Simulation summary

| Compound | Space group | System | Theory | Workfunction [eV] |
|---|---|---|---|---|
| GdFe4B | P6/mmm | (11-20) surface | DFT (r2SCAN) | 3.72 |